DFT results

formula & case & functional & remark & lower bound on log10 of the ratio of the uptake rate on bare Si to that on dried SiO2 at 400 °C & lower bound on log10 of the ratio of the uptake rate on bare Si to that on dried SiO2 at 500 °C & lower bound on log10 of the ratio of the uptake rate on bare Si to that on dried SiO2 at 600 °C & upper limit of log10(uptake rate on bare Si / uptake rate on dried SiO2) at 400 °C & upper limit of log10(uptake rate on bare Si / uptake rate on dried SiO2) at 500 °C & upper limit of log10(uptake rate on bare Si / uptake rate on dried SiO2) at 600 °C \\
\hline
bare Si(100), with buckled dimers (p(2×2)) versus dried amorphous SiO2, with strained, exposed Si and 1.4 free OH per nm² & initial uptake of (tert-butyl)phosphine with no inhibitor, precursor at 10 Pa & transition-state theory on r2SCAN+rVV10 (no better than guessing on published processes) & this method missed its lab check on sticking probabilities; first steps on ideal surfaces, not a film's selectivity; one patch of a glass that a learned potential made; the limits are for a further step that takes 1 s or no time; the slab has a lower form; this approach missed its lab check on selectivity; uptake on bare Si may be too low & 2.3 & 0.5 & -0.3 & 7.8 & 9.4 & 10.3 \\